Computed values

Bi8Al7Cr(BO3)16 in P1; DFT (r2SCAN) (remark: the magnetic order is undecided); total magnetic moment per atom: 0.04 Bohr magnetons per atom
NaBeMnF5 in P-1; r2SCAN+U; total magnetic moment per atom: 0.00 Bohr magnetons per atom
Sr3In2(PO4)4 in P21/c; hybrid DFT (HSE06); total magnetic moment per atom: 0.00 Bohr magnetons per atom
Gd2SiI2 in R-3m; DFT (r2SCAN); total magnetic moment per atom: 0.00 Bohr magnetons per atom
BaW31 in Fm-3m; DFT (r2SCAN); total magnetic moment per atom: 0.00 Bohr magnetons per atom
BaIn2Sb4 in Pnma; r2SCAN+rVV10; total magnetic moment per atom: 0.00 Bohr magnetons per atom
ordered CuInSe1.5S0.5 in C2; DFT (r2SCAN); total magnetic moment per atom: 0.00 Bohr magnetons per atom
GeAs4Se7 in P-3m1; vdW-DF-cx; total magnetic moment per atom: 0.00 Bohr magnetons per atom
MoBe8Sn4Si3As16 in I-4; DFT (r2SCAN) (remark: the magnetic order is undecided); total magnetic moment per atom: 0.06 Bohr magnetons per atom
AgCdGaTe3 in Cm; HSE06+D3; total magnetic moment per atom: 0.00 Bohr magnetons per atom
BaPdGa in P213; DFT (r2SCAN); total magnetic moment per atom: 0.00 Bohr magnetons per atom
InVCl3 in R-3; r2SCAN+rVV10; total magnetic moment per atom: 0.00 Bohr magnetons per atom
Sc8RePt2 in C2/m; DFT (r2SCAN); total magnetic moment per atom: 0.00 Bohr magnetons per atom
Sb3Se2 in R-3m; r2SCAN+rVV10; total magnetic moment per atom: 0.00 Bohr magnetons per atom
claudetite II (As2O3) in P21/c; r2SCAN+U; total magnetic moment per atom: 0.00 Bohr magnetons per atom
Ru3Rh4 in I4/mmm; DFT (r2SCAN); total magnetic moment per atom: 0.00 Bohr magnetons per atom